* BiSbSe3, free-standing 2D crystal: HSE06@PBE (remark: doubtful) ionization potential (IP) 6.1 eV
* NbAsO5 (P4/nmm, tetragonal), +1% [110] uniaxial strain: MACE-MPA-0+D3(BJ) (machine-learned potential) volume per atom 14 Å³/atom
* In4P3Sb (Cm, monoclinic): GGA-PBE enthalpy of formation -0.2 eV/atom
* NbNiCo2 intermetallic (P4/mmm, tetragonal), at the lattice parameters of NbRhCo2: LDA magnetic moment per atom 0.1 μB/atom
* Mg3Sb2 (magnesium antimonide) (P-3m1, trigonal): LDA (remark: doubtful: the gap is so narrow that the bands may be crossed or inverted) theoretical min. direct gap 1.195 eV
* Sc2Ru2GeSi (Pmn21): LAK DOS within ~0.4 eV of EF 0.645 states/eV per atom
* Li2MgPb intermetallic (Fm-3m, cubic), at the lattice parameters of Li2CdPb: MACE-MPA-0 (machine-learned potential) (remark: without LO-TO splitting) top zone-centre optical mode 279 cm⁻¹
* HfTi3O8 (C2/m): r²SCAN lattice parameter a 9.285 Å, cell parameter along the b axis 6.059 Å, length of lattice vector c 4.661 Å, ρ 5.701 g/cc, mean distance to the closest neighbouring atom 1.966 Å, conventional unit cell angle β 90.40 deg